Relaxed structures from a DFT study of Ge at the (11-21)[1-100] symmetric tilt grain boundary in hcp Ru

They can include metastable forms and reference structures, such as a clean host or a free molecule. Learned potentials proposed many of the starting structures, and made any amorphous part.

A slab (GeRu160, net moment 1.2 μB), relaxed in r2SCAN with the first 28 atoms held:
161
Lattice="9.3673 0 0 -4.6836 8.9433 0 0 0 37.85" pbc="T T F"
Ru 1.324 0.808 16.659
Ru 6.008 0.808 16.659
Ru -1.018 5.279 16.659
Ru 3.666 5.279 16.659
Ru -0.171 2.824 17.26
Ru 4.512 2.824 17.26
Ru -2.513 7.295 17.26
Ru 2.17 7.295 17.26
Ru 3.639 0.375 17.881
Ru 8.323 0.375 17.881
Ru 1.298 4.847 17.881
Ru 5.981 4.847 17.881
Ru 2.342 2.521 18.608
Ru 7.025 2.521 18.608
Ru 0 6.993 18.608
Ru 4.683 6.993 18.608
Ru 1.017 0.392 19.326
Ru 5.701 0.392 19.326
Ru -1.324 4.863 19.326
Ru 3.359 4.863 19.326
Ru 0.151 2.844 19.934
Ru 4.834 2.844 19.934
Ru -2.191 7.316 19.934
Ru 2.492 7.316 19.934
Ru 3.34 0.829 20.549
Ru 8.024 0.829 20.549
Ru 0.998 5.301 20.549
Ru 5.682 5.301 20.549
Ge -0.155 1.976 5.854
Ru 1.361 4.037 6.444
Ru 5.999 4.047 6.483
Ru -0.953 8.529 6.494
Ru 3.731 8.526 6.458
Ru 2.149 1.606 7.034
Ru 6.825 1.628 7.022
Ru -0.181 6.112 7.059
Ru 4.48 6.131 7.054
Ru -0.991 3.703 7.617
Ru 3.701 3.667 7.593
Ru -3.286 8.118 7.634
Ru 1.392 8.151 7.599
Ru 4.517 1.211 8.239
Ru -2.533 5.694 8.225
Ru 2.175 5.708 8.234
Ru -0.174 1.193 8.289
Ru 1.355 3.27 8.906
Ru 6.038 3.258 8.906
Ru -0.991 7.737 8.924
Ru 3.698 7.728 8.927
Ru 2.138 0.819 9.542
Ru 6.832 0.824 9.537
Ru 4.483 5.282 9.541
Ru -0.2 5.298 9.556
Ru -0.974 2.844 10.2
Ru 3.702 2.835 10.195
Ru -3.318 7.313 10.198
Ru 1.369 7.316 10.196
Ru 4.487 0.405 10.844
Ru -2.539 4.882 10.838
Ru 2.143 4.878 10.832
Ru -0.196 0.404 10.861
Ru 1.363 2.438 11.495
Ru 6.049 2.435 11.491
Ru -0.977 6.908 11.502
Ru 3.704 6.904 11.503
Ru -0.195 4.469 12.131
Ru 4.489 4.465 12.126
Ru -2.533 8.941 12.134
Ru 2.149 8.939 12.131
Ru -0.984 2.032 12.77
Ru 3.705 2.03 12.767
Ru -3.323 6.501 12.768
Ru 1.362 6.503 12.766
Ru 2.147 4.062 13.41
Ru 6.829 4.062 13.41
Ru -0.195 8.535 13.416
Ru 4.489 8.535 13.413
Ru 1.363 1.622 14.065
Ru 6.047 1.62 14.064
Ru -0.979 6.091 14.066
Ru 3.707 6.091 14.063
Ru 4.485 3.65 14.715
Ru -0.199 3.651 14.715
Ru -2.541 8.123 14.716
Ru 2.143 8.122 14.716
Ru 3.7 1.199 15.355
Ru 8.385 1.198 15.355
Ru 1.36 5.67 15.352
Ru 6.043 5.67 15.354
Ru 2.178 3.227 15.995
Ru 6.862 3.226 15.996
Ru -0.164 7.698 15.996
Ru 4.519 7.697 15.997
Ru 2.49 3.248 21.213
Ru 7.174 3.248 21.212
Ru 0.148 7.72 21.213
Ru 4.832 7.719 21.212
Ru 0.961 1.221 21.85
Ru 5.645 1.222 21.85
Ru 3.304 5.693 21.85
Ru -1.38 5.693 21.85
Ru 0.177 3.672 22.487
Ru 4.861 3.672 22.487
Ru -2.165 8.143 22.487
Ru 2.519 8.143 22.487
Ru 3.298 1.64 23.141
Ru 7.982 1.64 23.141
Ru 0.957 6.111 23.141
Ru 5.64 6.111 23.141
Ru 2.517 4.081 23.789
Ru 7.201 4.081 23.789
Ru 0.176 8.552 23.789
Ru 4.859 8.552 23.789
Ru 0.957 2.053 24.435
Ru 5.641 2.053 24.435
Ru -1.385 6.524 24.435
Ru 3.299 6.524 24.435
Ru 2.515 0.02 25.076
Ru 7.198 0.02 25.076
Ru 0.173 4.492 25.076
Ru 4.857 4.492 25.076
Ru 3.3 2.456 25.716
Ru 7.984 2.456 25.716
Ru 0.958 6.927 25.716
Ru 5.642 6.927 25.716
Ru 0.177 0.423 26.352
Ru 4.86 0.423 26.352
Ru -2.165 4.895 26.352
Ru 2.518 4.895 26.352
Ru 0.956 2.869 27.009
Ru 5.64 2.869 27.009
Ru -1.386 7.34 27.009
Ru 3.298 7.34 27.009
Ru 2.52 0.831 27.65
Ru 7.203 0.83 27.65
Ru 0.178 5.302 27.65
Ru 4.861 5.302 27.65
Ru -1.39 3.28 28.303
Ru 3.294 3.28 28.303
Ru -3.732 7.751 28.303
Ru 0.952 7.751 28.303
Ru 0.163 1.25 28.927
Ru 4.846 1.25 28.927
Ru -2.179 5.722 28.927
Ru 2.504 5.722 28.927
Ru 0.976 3.681 29.625
Ru 5.66 3.681 29.625
Ru -1.366 8.153 29.625
Ru 3.318 8.153 29.625
Ru 2.541 1.669 30.234
Ru 7.225 1.669 30.234
Ru 0.2 6.141 30.234
Ru 4.883 6.141 30.234
Ru -1.375 4.093 30.792
Ru 3.309 4.093 30.792
Ru -3.717 8.565 30.792
Ru 0.967 8.565 30.792
Ru 0.183 2.039 31.358
Ru 4.867 2.039 31.358
Ru -2.159 6.51 31.358
Ru 2.525 6.51 31.358

A slab (GeRu159, net moment 1.5 μB), relaxed in r2SCAN with the first 28 atoms held:
160
Lattice="9.3673 0 0 -4.6836 8.9433 0 0 0 37.85" pbc="T T F"
Ru 1.324 0.808 16.659
Ru 6.008 0.808 16.659
Ru -1.018 5.279 16.659
Ru 3.666 5.279 16.659
Ru -0.171 2.824 17.26
Ru 4.512 2.824 17.26
Ru -2.513 7.295 17.26
Ru 2.17 7.295 17.26
Ru 3.639 0.375 17.881
Ru 8.323 0.375 17.881
Ru 1.298 4.847 17.881
Ru 5.981 4.847 17.881
Ru 2.342 2.521 18.608
Ru 7.025 2.521 18.608
Ru 0 6.993 18.608
Ru 4.683 6.993 18.608
Ru 1.017 0.392 19.326
Ru 5.701 0.392 19.326
Ru -1.324 4.863 19.326
Ru 3.359 4.863 19.326
Ru 0.151 2.844 19.934
Ru 4.834 2.844 19.934
Ru -2.191 7.316 19.934
Ru 2.492 7.316 19.934
Ru 3.34 0.829 20.549
Ru 8.024 0.829 20.549
Ru 0.998 5.301 20.549
Ru 5.682 5.301 20.549
Ge 1.321 4.017 6.516
Ru 6.058 4.053 6.482
Ru -0.971 8.51 6.494
Ru 3.729 8.535 6.49
Ru 2.127 1.625 7.038
Ru 6.824 1.6 7.042
Ru -0.178 6.087 7.043
Ru 4.51 6.13 7.064
Ru -0.999 3.652 7.647
Ru 3.761 3.689 7.615
Ru -3.287 8.148 7.624
Ru 1.373 8.134 7.61
Ru 4.495 1.209 8.218
Ru -2.515 5.694 8.221
Ru 2.18 5.717 8.249
Ru -0.187 1.202 8.254
Ru 6.02 3.259 8.892
Ru -0.988 7.719 8.914
Ru 3.695 7.743 8.932
Ru 1.339 3.239 8.962
Ru 2.139 0.819 9.536
Ru 6.817 0.822 9.543
Ru -0.195 5.288 9.55
Ru 4.489 5.297 9.542
Ru -0.977 2.843 10.194
Ru 3.702 2.85 10.184
Ru -3.316 7.31 10.199
Ru 1.366 7.318 10.205
Ru -0.198 0.408 10.849
Ru 4.483 0.398 10.835
Ru -2.54 4.877 10.839
Ru 2.145 4.885 10.836
Ru 1.366 2.435 11.498
Ru 6.046 2.436 11.502
Ru -0.978 6.901 11.495
Ru 3.705 6.911 11.502
Ru 6.83 0 12.132
Ru -0.193 4.467 12.129
Ru 4.488 4.466 12.126
Ru -2.534 8.941 12.136
Ru -0.984 2.032 12.771
Ru 3.705 2.031 12.764
Ru -3.324 6.501 12.767
Ru 1.363 6.502 12.768
Ru 2.147 4.063 13.415
Ru 6.829 4.063 13.412
Ru -0.197 8.534 13.409
Ru 4.49 8.535 13.413
Ru 1.364 1.623 14.061
Ru 6.047 1.62 14.064
Ru -0.977 6.091 14.064
Ru 3.706 6.091 14.065
Ru -0.199 3.651 14.714
Ru 4.485 3.651 14.714
Ru -2.542 8.123 14.713
Ru 2.143 8.123 14.718
Ru 3.701 1.199 15.352
Ru 8.385 1.199 15.354
Ru 1.359 5.67 15.353
Ru 6.043 5.668 15.355
Ru 2.177 3.227 15.993
Ru 6.861 3.226 15.996
Ru -0.165 7.698 15.995
Ru 4.519 7.698 15.997
Ru 2.49 3.248 21.212
Ru 7.174 3.248 21.212
Ru 0.148 7.72 21.212
Ru 4.832 7.72 21.212
Ru 5.645 1.222 21.85
Ru -1.38 5.693 21.85
Ru 3.304 5.693 21.85
Ru 0.961 1.222 21.85
Ru 0.177 3.672 22.487
Ru 4.861 3.672 22.487
Ru -2.165 8.143 22.487
Ru 2.519 8.143 22.487
Ru 3.298 1.64 23.141
Ru 7.982 1.64 23.141
Ru 0.957 6.112 23.141
Ru 5.64 6.112 23.141
Ru 2.517 4.081 23.789
Ru 7.201 4.081 23.789
Ru 0.175 8.552 23.789
Ru 4.859 8.552 23.789
Ru 0.957 2.053 24.435
Ru 5.641 2.053 24.435
Ru -1.385 6.524 24.435
Ru 3.299 6.524 24.435
Ru 2.515 0.02 25.076
Ru 7.198 0.02 25.076
Ru 0.173 4.492 25.076
Ru 4.856 4.492 25.076
Ru 3.3 2.455 25.716
Ru 7.983 2.456 25.716
Ru 0.958 6.927 25.716
Ru 5.642 6.927 25.716
Ru 0.176 0.423 26.352
Ru 4.86 0.423 26.352
Ru -2.165 4.895 26.352
Ru 2.518 4.895 26.352
Ru 0.956 2.869 27.009
Ru 5.639 2.869 27.009
Ru -1.386 7.34 27.009
Ru 3.298 7.34 27.009
Ru 2.519 0.831 27.65
Ru 7.203 0.831 27.65
Ru 0.178 5.302 27.65
Ru 4.861 5.302 27.65
Ru -1.39 3.28 28.303
Ru 3.294 3.28 28.303
Ru -3.732 7.751 28.303
Ru 0.952 7.751 28.303
Ru 0.163 1.251 28.927
Ru 4.846 1.251 28.927
Ru -2.179 5.722 28.927
Ru 2.504 5.722 28.927
Ru 0.976 3.681 29.626
Ru 5.66 3.681 29.626
Ru -1.366 8.153 29.626
Ru 3.318 8.153 29.626
Ru 2.542 1.669 30.234
Ru 7.225 1.669 30.234
Ru 0.2 6.141 30.234
Ru 4.883 6.141 30.234
Ru -1.375 4.093 30.792
Ru 3.309 4.093 30.792
Ru -3.717 8.565 30.792
Ru 0.967 8.565 30.792
Ru 0.183 2.039 31.358
Ru 4.867 2.039 31.358
Ru -2.159 6.51 31.358
Ru 2.525 6.511 31.358
